Computed values

DFT-HSE06 predicts that neutral O at an interstitial site in Ga$_{5}$AlN$_{6}$ (gallium aluminum nitride) in Pmm2, #25 (48-atom simulation cell) has a maximum host-atom displacement of 0.600 Å. DFT-r2SCAN predicts that neutral H at an interstitial site in Pt$_{5}$GaAs (platinum gallium arsenide) in P4/mmm, #123 (28-atom simulation cell) has a maximum host-atom displacement of 0.102 Å. DFT-r2SCAN predicts that the neutral Te self-interstitial in CaMo$_{6}$Te$_{6}$ (calcium molybdenum telluride) in P$\bar{6}$, #174 (26-atom simulation cell) has a maximum host-atom displacement of 0.087 Å. DFT-r2SCAN gives the neutral Si self-interstitial in ScNi$_{2}$Si (scandium nickel silicide) in P6$_{3}$/mmc, #194 (32-atom simulation cell) a maximum host-atom displacement of 0.448 Å. DFT-PBEsol gives a neutral B interstitial in U3Si2C2 in I4/mmm (35-atom cell) a maximum host-atom displacement of 1.048 Å. DFT-r2SCAN predicts that the neutral La self-interstitial in La$_{2}$Ta$_{2}$O$_{5}$Se$_{2}$ in I4/mmm, #139 (33-atom simulation cell) has a maximum host-atom displacement of 0.177 Å. DFT-r2SCAN predicts that neutral C at an interstitial site in intermetallic Fe$_{4}$NiGa$_{2}$ in R$\bar{3}$m, #166 (28-atom simulation cell) has a maximum host-atom displacement of 0.377 Å. r2SCAN+rVV10 predicts that neutral Li at an interstitial site in NbW$_{3}$Se$_{5}$Te$_{3}$ in P3m1, #156 (36-atom simulation cell) has a maximum host-atom displacement of 0.157 Å. DFT-PBEsol predicts that neutral H at an interstitial site in Sr$_{2}$Au$_{3}$Al$_{4}$Sb (strontium gold aluminum antimonide) in P$\bar{4}$m2, #115 (30-atom simulation cell) has a maximum host-atom displacement of 0.113 Å. DFT-r2SCAN predicts that the neutral Cu self-interstitial in KCuS (potassium copper sulfide) in P6$_{3}$/mmc, #194 (24-atom simulation cell) has a maximum host-atom displacement of 0.521 Å. DFT-r2SCAN predicts that neutral O at an interstitial site in intermetallic Rh$_{3}$Pt in I4/mmm, #139 (32-atom simulation cell) has a maximum host-atom displacement of 0.258 Å. DFT-r2SCAN predicts that a neutral Cu interstitial in MgZn5S4Se2 in Cm (24-atom cell) has a maximum host-atom displacement of 0.155 Å. DFT-r2SCAN gives neutral N at an interstitial site in intermetallic RhPtNiAl$_{3}$ in P4mm, #99 (24-atom simulation cell) a maximum host-atom displacement of 0.360 Å. DFT-r2SCAN predicts that a neutral Sb antisite on the Y site in Y$_{2}$Sc$_{2}$CSb$_{2}$ in I4/mmm, #139 (35-atom simulation cell) has a maximum host-atom displacement of 0.170 Å. DFT-r2SCAN predicts that neutral Co at an interstitial site in B1 indium nitride (32-atom simulation cell) has a maximum host-atom displacement of 0.334 Å. DFT-r2SCAN predicts that neutral O at an interstitial site in Sc$_{3}$InAl$_{3}$N$_{7}$ (scandium indium aluminum nitride) in Cm, #8 (42-atom simulation cell) has a maximum host-atom displacement of 0.506 Å. DFT-r2SCAN predicts that neutral H at an interstitial site in intermetallic SrAg$_{2}$Zn in R3m, #160 (32-atom simulation cell) has a maximum host-atom displacement of 0.166 Å. DFT-r2SCAN gives neutral H at an interstitial site in RuAgO$_{3}$ (ruthenium silver oxide) in Pmmm, #47 (30-atom simulation cell) a maximum host-atom displacement of 0.310 Å. DFT-r2SCAN predicts that neutral He at an interstitial site in intermetallic Ca$_{3}$MgIn$_{12}$ in P4/mmm, #123 (32-atom simulation cell) has a maximum host-atom displacement of 0.361 Å. DFT-r2SCAN gives the neutral P self-interstitial in monoclinic tungsten diphosphide (36-atom simulation cell) a maximum host-atom displacement of 0.924 Å. DFT-r2SCAN predicts that the neutral Na self-interstitial in Na$_{2}$AgSbBr$_{6}$ in R3, #146 (30-atom simulation cell) has a maximum host-atom displacement of 0.341 Å. DFT-r2SCAN gives neutral H at an interstitial site in ordered BaPt$_{3}$Sn$_{0.5}$Ge$_{0.5}$ in C2/m, #12 (30-atom simulation cell) a maximum host-atom displacement of 0.171 Å. DFT-r2SCAN gives the neutral Te self-interstitial in Cd$_{5}$Zn$_{2}$Te$_{7}$ (cadmium zinc telluride) in R3m, #160 (42-atom simulation cell) a maximum host-atom displacement of 1.014 Å. DFT-r2SCAN predicts that neutral He at an interstitial site in intermetallic MgLa$_{2}$Pd$_{2}$ in P4/mbm, #127 (30-atom simulation cell) has a maximum host-atom displacement of 0.343 Å.